Computed values

MgZnO₂ (Pmc21) with 6.25% of the Mg sites occupied by Zr (1.3×10²¹ cm⁻³), ordered alloy, periodic array of neutral dopants, at the undoped r2SCAN lattice, no spin-orbit coupling
functional: HSE06 on r2SCAN geometries
remark: not checked against measurements
EF − EC (undoped host with the same number of electrons in jellium): 1.690 eV

amorphous Ga-Zn oxide (Ga:Zn = 1:2), Zn atom (bonded to 4 O; 3.76 Å from the defect) at an O vacancy with one H 2.6 Å away (charge -1; as H on metal; the missing O was bonded to 4 Zn; the metals nearest to the vacant site are Zn at 1.5 Å, Zn at 1.6 Å, Zn at 1.8 Å, Zn at 2.1 Å and Zn at 3.5 Å)
functional: LAK on r2SCAN geometries
remark: such values missed their lab check; a learned potential made the glass; metals trap two of the electrons, and in HSE06 such forms are almost never as stable as charge +1
nuclear quadrupole coupling constant C_Q of ⁶⁷Zn: 16.8 MHz

Wulff-shaped particle of non-polar orthorhombic (Pbcn) Hf0.5Zr0.5O2, with water at a chemical potential of -1.0 eV from a free molecule's energy at 0 K, from bulk and surface energies alone
functional: PBEsol on r2SCAN+rVV10 geometries
remark: the same calculation in r2SCAN+rVV10 missed its lab check; rough under about 2 nm
equivalent sphere diameter below which it is more stable than the monoclinic (P21/c) phase (at that phase's density): 0.57 nm

Sn(N(CH₃)₂)4 + Si₂H₆ → Sn(N(CH₃)₂)3(SiH₃) + SiH₃N(CH₃)₂ (silylation, gas phase)
functional: r2SCAN-D4//ωB97X-D3(BJ)
remark: not checked against measurements
ΔH_rxn at 298 K: -67.0 kJ mol⁻¹

β-Si₃N₄(0001) at a coverage of 6.0 F nm⁻² plus 6.0 NH nm⁻², ligand transfer F* + SiCl3(CH3) → Cl* + SiFCl2(CH3), which hands Cl to a top Si atom (originally bonded to 3 N and 1 F), 1.50 nm² cell
functional: ωB97M-V//r2SCAN+rVV10 with a CCSD(T) cluster correction
remark: not checked against measurements
adsorption energy before reaction (negative if bound): -0.44 eV
overall reaction energy, separated reactants to separated products: 0.11 eV
ΔE from separated reactants to adsorbed products, prior to desorption: -0.37 eV
desorption energy of the product molecule: 0.49 eV

decomposition of surface-bound CH₃CH(CH₃)OH to surface-bound CH₃CH(CH₃)O and H on Ru(0001) with 4.9 coadsorbed C₂H₅ per nm², 1.02 nm² cell
functional: harmonic transition-state theory on rev-vdW-DF2
remark: this method missed its lab check on clean surfaces' barriers; the layer has a lower arrangement that the search missed; the search may have missed a lower arrangement of the layer; any barrier to entering the layer is left out; may be too fast, as any rise to the separated fragments isn't counted
log10 γ (reaction probability per gas-phase collision with the surface, no blocking by the layer, 300 °C): -3.4

monoclinic zirconia, migration of the antimony interstitial, path: the lowest for long-range travel within one plane, charge -1
functional: DFT (r2SCAN)
remark: a rival form or path lies close; not checked against measurements
migration volume (positive if pressure raises the barrier): 1.7 Å³
biaxial strain sensitivity of the activation energy for migration, (001) plane, tension positive: -199 meV/%
slope of the hopping barrier versus tensile strain for uniaxial loading along [100]: 53 meV/%

amorphous Al₂O₃ with a surface F coverage of 7.2 nm⁻², etch step HCl(g) → Cl (on 1 Al) + H (on 1 O), with the surface's O-Al and O-Al parted (HCl splitting its H-Cl bond, starting over Al and O), 1.11 nm² cell
functional: r2SCAN+rVV10
remark: a surface atom is also pulled from its site; one patch of a glass that a learned potential made; the surface is metastable, as it has a lower form; charges from the smooth valence density
total Bader charge Q of the gas-derived atoms in the adsorbed-product structure: -0.13 e

amorphous In-Zn mixed oxide with a molar In-to-Zn ratio of 1:3, O atom (bonded to 4 Zn; 3.06 Å from the defect) at an O vacancy holding one H (charge +1; as H on metal; the missing O was bonded to 1 In and 3 Zn; nearest metals In at 1.8 Å, Zn at 2.1 Å, Zn at 2.2 Å, Zn at 2.2 Å and In at 3.3 Å)
functional: LAK on r2SCAN geometries
remark: such values missed their lab check; a learned potential made the glass
¹⁷O quadrupole coupling constant (C_Q): -2.05 MHz

pristine (101) facet of anatase TiO₂, Cl atom (bonded to Ti of the surface) of reacted SiH2Cl2 (split into ClH2Si (on O and Ti) and Cl (on Ti)), coverage 0.86 per nm²
functional: r2SCAN ΔSCF on r2SCAN+rVV10 geometries
remark: its lab check passed, but had no case like this; other products may be lower
EB(Cl 2p3/2) (adsorbate-free surface E_vac = 0, calibrated to one experimental line): 203.29 eV

Ir(111), with a quarter layer of O in fcc hollows (2×2), Cl atom (bonded to Si, and to Ir of the surface) of intact adsorbed SiCl2, coverage 0.98 per nm²
functional: RPBE ΔSCF on r2SCAN+rVV10 geometries
remark: its lab check passed, but had no case like this; a bond of the surface opens
Cl 2p3/2 binding energy (referenced to the Fermi level, calibrated to one measured line): 198.73 eV

interstitial oxygen near the interface between Si₄O₅N₂ and Si(001), 0.1 Å into the amorphous Si4O5N2 from interface 1, bonded to 2 Si at charge 0, bonded to 2 Si at charge -2, Fermi level at the VBM of Si, against O2 molecules
functional: DFT (r2SCAN)
remark: one site in one model; not checked against measurements
formation energy (q = 0): -4.03 eV

bare Al(111) surface, ordered monolayer of the alcohol C18H38O (R-OH → RO* + ½ H2, R = octadecyl), 4.84 molecules per nm², 1 per cell
functional: r2SCAN+rVV10 on rev-vdW-DF2 geometries
remark: not checked against measurements
bare-surface work function Φ0: 4.21 eV

amorphous In-Ga mixed oxide with a molar In-to-Ga ratio of 1:2, O atom (bonded to 1 In and 2 Ga; 2.57 Å from the defect) at interstitial H (charge -1; as H on metal; nearest metals In at 1.8 Å, In at 2.0 Å, Ga at 2.7 Å, Ga at 2.9 Å and Ga at 3.0 Å)
functional: DFT (r2SCAN)
remark: such values missed their lab check; a learned potential made the glass; usually not the lowest form at this charge; the sign means little, as η is near 1
¹⁷O quadrupole coupling constant (C_Q): -5.29 MHz
asymmetry parameter of the nuclear quadrupole interaction: 0.97

Pd atom occupying an Ti site in amorphous Ti₄₇N₃₃O₂₀, mean over sites
functional: RPBE on r2SCAN geometries
remark: not checked against measurements; a learned potential made the glass; other atoms move most in some hops; sites were chosen for an easy hop of the host's atom
hopping barrier to a neighbouring vacant Ti site: 0.46 eV

amorphous In-Zn mixed oxide with a molar In-to-Zn ratio of 1:5, Zn atom (bonded to 4 O; to 5 O without the defect; 3.32 Å from the defect) at an O vacancy holding two H (charge 0; as two H on metals; the missing O was bonded to 2 In and 2 Zn; nearest metals Zn at 1.9 Å, In at 2.2 Å, In at 2.5 Å, Zn at 2.7 Å and Zn at 3.6 Å)
functional: LAK on r2SCAN geometries
remark: such values missed their lab check; a learned potential made the glass
nuclear quadrupole coupling constant C_Q of ⁶⁷Zn: 26.6 MHz

amorphous In-Zn mixed oxide with a molar In-to-Zn ratio of 1:2, Zn atom (bonded to 4 O at 1.93 to 2.10 Å), defect-free, quenched sample 6
functional: DFT (r2SCAN)
remark: such values missed their lab check; a learned potential made the glass; the sign means little, as η is near 1
nuclear quadrupole coupling constant C_Q of ⁶⁷Zn: 16.7 MHz
asymmetry parameter of the nuclear quadrupole interaction: 0.96

bare (110) surface of RuO₂, ordered monolayer of the amine C12H27N (R-NH2 → RNH2*, R = dodecyl), 2.55 molecules per nm², 1 per cell
functional: r2SCAN+rVV10 on rev-vdW-DF2 geometries
remark: not checked against measurements; r2SCAN+rVV10's magnetism here may be an artefact
bare-surface work function Φ0: 5.60 eV

rhodium silicide (RhSi) (Pnma), ruthenium dopant on a rhodium site (Ru_Rh)
functional: RPBE on r2SCAN geometries
remark: not checked against measurements
defect formation energy of dissolved Ru, chemical potentials fixed by bulk Ru and bulk Rh: 0.49 eV

wurtzite AlN with Mg on 16.7% of the cation sites and Si on 16.7% of the cation sites, (0001) film at +2% biaxial strain, one quasi-random Al32Mg8Si8N48 cell, uniform polarization reversal through the layered hexagonal structure
functional: DFT-PBEsol
remark: the same calculation in r2SCAN+rVV10 missed its lab check; real films switch at far lower fields
intrinsic switching field from the maximum slope of the energy path, forward: 27.4 MV/cm
intrinsic coercive field for backward switching, from the steepest slope of the energy path: 27.4 MV/cm

a bilayer of GaSe-type GaInSe2 (Se-Ga-In-Se from the bottom) on SnSe2 in AbC BccB stacking, sites lettered from the bottom, anions in capitals, strained to a common lattice
functional: HSE06-D3(BJ) on r2SCAN+rVV10 geometries
remark: not checked against measurements
ΔV (top vacuum − bottom vacuum): -225.1 mV

an O vacancy near the interface of Al2SiO5 on GaN(0001), 0.8 Å into the amorphous Al2SiO5 from interface 1, the Ga face, (0001), of GaN against Al2SiO5, total charge 0, reaction: the O vacancy + H2 → 2 H on its cations
functional: HISS + transition-state theory with a kT/h prefactor
remark: one path at one site in one model; the reactants have a lower arrangement; not checked against measurements
log₁₀ of the forward reaction rate (s⁻¹) including zero-point energy at 125 °C: 8.9
log₁₀ of the forward reaction rate (s⁻¹) including zero-point energy at 400 °C: 10.7

hydroxylated (-111) surface of monoclinic HfO₂ (2.3 terminal OH/nm², 2.3 bridging OH/nm², 2.3 H₂O/nm²), C atom (in C4F5; bonded to 2 F and C) of reacted hexafluorobutadiene (split into F (on Hf) and C4F5 (on O)), coverage 0.76 per nm²
functional: r2SCAN on r2SCAN+rVV10 geometries
remark: other products may be lower
ground-state Bader charge of C: 1.03 e

2H-WSe2 (P63/mmc), N on Se's site, 2H polytype, at the measured lattice, charge 0, C3v symmetry, local vibrational mode: the highest of 3
functional: hybrid DFT (HSE06)
harmonic frequency: 600 1/cm

wurtzite aluminum nitride, complex formed by a boron dopant on an aluminum site and a beryllium dopant on an aluminum site (B_Al–Be_Al), charge 0, spin 1/2, about C1 symmetry, nucleus: Al with 4 N at 1.86 to 1.96 Å, 1.96 Å from the atom with the most spin
functional: DD-PBE0 on HSE06 geometries
²⁷Al nuclear quadrupole coupling constant (NQCC): 6.89 MHz
spin density integrated over the atom's Voronoi cell: 0.001 electrons

ZnO(10-10)-supported In_4 (clean surface, wurtzite phase), unreacted with the surface
functional: DFT-PBEsol
remark: the same calculation in r2SCAN+rVV10 missed its lab check
energy of the non-flat (heaped or upright) geometry referenced to the flat-lying geometry: 0.80 eV

an extra N atom in amorphous W36Si14N50, mean over cells
functional: r2SCAN on a learned potential's geometries
remark: a learned potential made the glass; too high, as those sites weren't relaxed in DFT
median relative energy of the remaining sites above the ground-state site: 3.99 eV

Si(100)-(2×1), with one NH2 and one H on each dimer, and every NH2 on the same side of the row, etch step (*Si)2(*SiH)Si(NH2) + HF(g) → (*Si)(*SiH)SiF(NH2) + *SiH (HF breaking the Si-Si back bond), 1.18 nm² cell
functional: HSE06-D3(BJ)//r2SCAN+rVV10
remark: not checked against measurements
reactant adsorption energy (negative if bound): -0.75 eV
reaction energy ΔEr (product relative to isolated reactants): -0.54 eV
reaction energy ΔE at the best site identified (product minus isolated reactants): -0.70 eV

a-In–Ga–Zn–O with cation ratio In:Ga:Zn = 3:2:1, O atom (bonded to 2 In and 1 Ga; 2.71 Å from the defect) at an O vacancy (charge 0; the missing O was bonded to 2 In and 1 Ga; nearest metals In at 1.5 Å, In at 1.8 Å, Ga at 2.2 Å, In at 3.6 Å and Ga at 3.7 Å)
functional: LAK on r2SCAN geometries
remark: such values missed their lab check; a learned potential made the glass; the structure isn't a minimum in HSE06
¹⁷O quadrupole coupling constant (C_Q): 4.84 MHz

gas-phase reaction between MoCl₅ and SiHCl yielding the insertion product Mo(SiHCl₂)Cl₄
functional: CCSD(T)//ωB97X-D3(BJ)
remark: the same calculation in ωB97M-V missed its lab check on transition metals' reaction enthalpies; an atom bridges the metal and another atom in the product
ΔH_rxn at 298 K: -249.0 kJ mol⁻¹

low-quartz SiO₂ (0001) surface covered with geminal silanols at 9.7 OH groups per nm², etch step (*O)SiF3 + HF(g) + MeOH(g) → *OH + CH3OH(g) + SiF4(g) (HF breaking the last Si-O back bond, with MeOH as the proton's relay; once the site has reacted with 1 HF), 1.44 nm² cell
functional: r2SCAN+rVV10
theoretical HOMO–LUMO gap of the thin slab before the step, including surface states: 6.26 eV
theoretical post-step slab gap (thin slab, incl. surface states, free of gaseous products): 6.23 eV

MgO (Fm-3m), interstitial Zn, neutral
functional: DFT-PBEsol
d_Zn–O (3 nearest O): 1.96 Å
Zn–O stretching force constant for the 3 nearest O neighbors: 8.2 eV/Å²
shortest Zn–Mg interatomic distance: 2.11 Å
bond-stretching force constant k between Zn and its nearest Mg neighbor: 14.7 eV/Å²